PET-OMAD-S (machine-learned potential) gives the (010) surface of Ga2InP2As [Imm2] (6.0 Å film) a surface energy per unit area of 0.84 J m-2.

SevenNet-l3i5 (machine-learned potential) predicts that the InSc5N6 (100) surface [C2/m] (film thickness 4.8 Å) has a surface energy per unit area of 2.63 J m-2.

DFT (PBEsol) gives the hexagonal perovskite MgCsCl3 (11-20) surface (film thickness 11.2 Å) (remark: doubtful: it includes the strain energy of another functional's geometry) a surface energy per unit area of 0.20 J m-2.

DFT (PBE) predicts that the NiRu (10-10) surface [R-3m] (film thickness 6.1 Å) has a surface energy per unit area of 2.48 J m-2.

MACE-MPA-0 (machine-learned potential) predicts that the VGaC2 (10-10) surface [P63mc] (film thickness 11.4 Å) has a surface energy per unit area of 1.46 J m-2.

DFT (PBEsol) gives the (11-20) surface of CsBrF6 [R-3] (4.0 Å film) a surface energy per unit area of 0.07 J m-2.

PBE+D3(BJ) predicts that the corundum-type In2O3 (0001) surface (film thickness 9.7 Å) (remark: doubtful: it includes the strain energy of another functional's geometry) has a surface energy per unit area of 1.42 J m-2.

r2SCAN meta-GGA gives the MnNaP (100) surface [P4/nmm] (film thickness 11.1 Å) (remark: doubtful: it includes the strain energy of another functional's geometry) a surface energy per unit area of 0.83 J m-2.

RPBE gives the BaNCSCl (010) surface [P21/m] (film thickness 6.9 Å) (remark: doubtful: it includes the strain energy of another functional's geometry) a surface energy per unit area of 0.20 J m-2.

r²SCAN+D3(BJ) gives the ordered Ga0.5Al0.5P (110) surface [I-42d] (film thickness 9.6 Å) a surface energy per unit area of 1.14 J m-2.

SevenNet-l3i5 (machine-learned potential) predicts that the Zn4SSeTe2 (11-20) surface [P3m1] (film thickness 10.2 Å) has a surface energy per unit area of 0.16 J m-2.

DFT (PBEsol) gives the CuPt-type Ga0.5In0.5As (11-20) surface (film thickness 4.2 Å) a surface energy per unit area of 0.48 J m-2.

DFT-LDA predicts that the C49 TiSi2 (001) surface (film thickness 8.8 Å) has a surface energy per unit area of 1.96 J m-2.

r2SCAN meta-GGA gives the cubic BiNa3 (110) surface (film thickness 13.4 Å) a surface energy per unit area of 0.41 J m-2.

r2SCAN meta-GGA predicts that the ordered Hf0.5Ti0.5Si2 (110) surface [F222] (film thickness 8.4 Å) (remark: doubtful: it includes the strain energy of another functional's geometry) has a surface energy per unit area of 2.22 J m-2.

PET-OMAD-S (machine-learned potential) gives the (111) surface of L12 HfAl3 [Pm-3m] (21.1 Å film) a surface energy per unit area of 1.21 J m-2.

r2SCAN meta-GGA predicts that the η2-CuAl (100) surface (film thickness 6.0 Å) has a surface energy per unit area of 1.58 J m-2.

MEAM (force field) predicts that the Ni4Pd (10-11) surface [R-3m] (film thickness 8.9 Å) has a surface energy per unit area of 1.73 J m-2.

MACE-MPA-0 (machine-learned potential) gives the TiZrPb2O6 (010) surface [Amm2] (film thickness 8.0 Å) a surface energy per unit area of 0.64 J m-2.

r2SCAN meta-GGA predicts that the CuNiCo (010) surface [Imm2] (film thickness 8.8 Å) (remark: doubtful: it includes the strain energy of another functional's geometry) has a surface energy per unit area of 2.11 J m-2.

PET-OMat-S (machine-learned potential) predicts that the CrF2 (010) surface [P21/c] (film thickness 4.6 Å) has a surface energy per unit area of 0.71 J m-2.

DFT (PBE) predicts that the WNbO4 (010) surface [Cmmm] (film thickness 10.7 Å) has a surface energy per unit area of 1.15 J m-2.

MACE-MPA-0 (machine-learned potential) predicts that the FeCl2 (100) surface [P42/mnm] (film thickness 8.9 Å) (remark: not the ground state) has a surface energy per unit area of -0.01 J m-2.

PW91 gives the (11-20) surface of InGaAsSb [R3m] (8.6 Å film) (remark: doubtful: it includes the strain energy of another functional's geometry) a surface energy per unit area of 0.27 J m-2.